Simulation summary

When Zr(Bi) (site 2 of 2) in Bi3Se4 [R-3m] (1 of 12 replaced) is calculated with rVV10, the N(E) within ~0.4 eV of EF is 0.562 states/eV per atom. We ran AM05 on Sb(Se) in a sheet of Ga4TeSeS2 (1 of 4 replaced) (remark: doubtful) and found that its conduction band minimum below the vacuum level is 5.00 eV. We ran DFT-LDA on a neutral Te vacancy (site 8 of 8) in BiSb5SeTe8 [P1] (30-atom cell) and found that its calculated electronic gap between occupied and empty levels is 0.112 eV. We ran MS0 on Ta4TiRu7 [P3m1] (remark: doubtful: it includes the strain energy of another functional's geometry) and found that its ΔHf is -0.17 eV atom⁻¹. We ran DFT (PBEsol) on TiNb2Mo3 [Amm2] and found that its N(E) within ~0.2 eV of EF is 0.967 states/eV per atom, its isotropic shear modulus μ (Hill approximation) is 66.10 GPa, its polycrystalline Young's modulus (Hill) is 179.7 GPa, its ν_VRH is 0.359, its polycrystalline longitudinal elastic wave velocity vl is 5.778 km s⁻¹ and its polycrystalline shear wave velocity is 2.711 km s⁻¹. When the (010) surface of LaTaN2O [Pbcm] (11.2 Å film) is calculated with HISS, the conduction band minimum below the vacuum level is 3.09 eV. We ran DFT (PBEsol) on Zr4NbC4 [I4/m] and found that its N(E) within ~0.2 eV of EF is 0.464 states/eV per atom, its isotropic shear modulus μ (Hill approximation) is 134.5 GPa, its polycrystalline Young's modulus (Hill) is 330.9 GPa, its C11 is 407.4 GPa, its C12 is 86.68 GPa and its C13 is 111.8 GPa. When neutral H(i) in Pd2SnTe3Se3 [Cm] (relative to the pure elements, supercell of 27 atoms) is calculated with MS-B86bl (remark: doubtful: it includes the strain energy of another functional's geometry), the energy of formation is 0.76 eV. We ran SevenNet-l3i5 (machine-learned potential) on the (110) surface of Cs2NaTiF6 [Fm-3m] (12.3 Å film) and found that its surface energy σ is 0.23 J m-2. When the (110) surface of SnSiGe2 [Imm2] (7.8 Å film, hydrogen-capped) is calculated with TASK, the calculated bandgap is 2.20 eV. We ran DFT (PBEsol) on Ni(Ru) in Hf2MoRu [P4/mmm] (1 of 8 replaced) and found that its substitution energy E_sub is 0.57 eV. When YSc2WHf3N8 [C2/m] is calculated with MACE-MPA-0 (machine-learned potential), the polycrystalline shear wave velocity is 3.832 km s⁻¹ and the elastic-constant Debye temperature TD is 546.7 K. We ran DFT (PBEsol) on the (11-20) surface of Pt2Zn4AlSi [P-6m2] (d_slab = 10.4 Å) and found that its vacuum work function is 4.78 eV. When Zr2GaN [R-3m] is calculated with r2SCAN meta-GGA, the cell volume per atom is 16.1 Å^3/atom. When Ta3NbIr8 [P1] is calculated with DFT (PBEsol), the N(E) within ~0.4 eV of EF is 0.648 states/eV per atom and the mixing energy relative to TaIr2 and NbIr2 in the C2/m structure is 0.185 meV per atom. When S(Se) in a sheet of Mg2SeI2 (1 of 7 replaced) is calculated with HSE06 hybrid DFT, the conduction band minimum below the vacuum level is 3.25 eV. We ran DFT (PBEsol) on CaZn2Si2 [I4/mmm] and found that its cell volume per atom is 17.5 Å^3/atom. When the (110) surface of Na2LiCoH6 [Fm-3m] (d_slab = 7.4 Å) is calculated with HSE06 hybrid DFT, the surface energy σ is 0.62 J m-2. When HfCu2In [Fm-3m] is calculated with HSE06 hybrid DFT, the calculated bandgap is 0.00 eV. When Hg(Ag) (site 4 of 6) in AuAg3In2 [P3m1] (1 of 24 replaced) is calculated with DFT-LDA (remark: doubtful: it includes the strain energy of another functional's geometry), the substitution energy E_sub is -0.20 eV. When Sc2TiRu3Si3 [Cm] is calculated with r2SCAN meta-GGA, the N(E) within ~0.4 eV of EF is 0.387 states/eV per atom. We ran DFT-LDA on W(Ti) (11-fold site) in Ti2Sn [P6_3/mmc] (1 of 24 replaced) and found that its N(E) within ~0.4 eV of EF is 1.014 states/eV per atom. We ran optPBE-vdW on VPd5 [Cmmm] and found that its N(E) within ~0.2 eV of EF is 1.055 states/eV per atom, its electron spin polarization in an energy window around EF is 38.32 % and its maximum atom-resolved spin moment is 0.904 μ_B. When Cu3Ga3S4O2 [P-1] is calculated with DFT (PBEsol), the ρ_calc is 4.899 g cm⁻³, the ⟨dNN⟩ is 2.009 Å, the cell parameter a is 5.733 Å, the b-axis lattice constant is 5.849 Å, the unit cell dimension c is 6.746 Å and the average bond length from O to its 4 closest atoms is 2.018 Å.